DFT results

We ran transition-state theory on optB88-vdW//r2SCAN+rVV10 (no better than guessing on published processes) on the initial uptake of trimethylaluminium after the inhibitor butanethiol (100 Pa; a layer with a one-molecule gap in each cell wherever it stays) on clean Cu(111) vs. amorphous SiO2 with 4.1 OH/nm² (precursor at 10 Pa) (remark: r2SCAN+rVV10 missed its lab check on sticking probabilities; first steps on ideal surfaces, not a film's selectivity; one patch of a glass that a learned potential made; the limits are for a further step that takes 1 s or no time; the slab has a lower form; this approach missed its lab check on selectivity; uptake on Cu(111) may be too high) and found that its lower limit of log10 of the uptake rate on Cu(111) over that on SiO2 (150 °C) is -12.8, its lower limit of log10 of the uptake rate on Cu(111) over that on SiO2 (250 °C) is -11.3, its upper limit of log10 of the uptake rate on Cu(111) over that on SiO2 (150 °C) is -6.4 and its upper limit of log10 of the uptake rate on Cu(111) over that on SiO2 (250 °C) is -6.1.